First-principles data

Q: What does r2SCAN on HSE06 geometries give for a defect pair of a substitutional N dopant and a substitutional O dopant (NC–OC) in C (space group Fd-3m, #227) (charge 0, spin 1/2, about Cs symmetry, nucleus: C with 4 C at 1.49 to 1.55 Å, 1.49 Å from the atom with the most spin) (remark: in a test radical the isotropic part was over 25% off the all-electron value)?
A: The ¹³C Fermi contact term a is -22.9 MHz and the b(¹³C) (where A∥ = a + 2b) is 0.89 MHz.

Q: What does PBEsol on HSE06 geometries give for a defect pair of a Ga atom occupying a Si lattice site and a Ti atom occupying a Si lattice site (GaSi–TiSi) in 4H-SiC (4H polytype, charge 0, spin 1/2, on the hexagonal site of Si and the quasi-cubic site of Si, about Cs symmetry, nucleus: C with 3 Si at 1.85 to 1.88 Å and 1 Ga at 2.02 Å, with the most spin, mean of 2 alike) (remark: probably depends on the cell's size)?
A: The ¹³C Fermi contact term a is 6.78 MHz, the b(¹³C) (where A∥ = a + 2b) is 10.3 MHz and the spin density integrated over the atom's Voronoi cell is 0.103 electrons.